Simulation summary

crystal	symmetry	functional	volume per atom [Å3/atom]
MoN2 (molybdenum dinitride)	P-6m2, #187	r2SCAN meta-GGA	9.4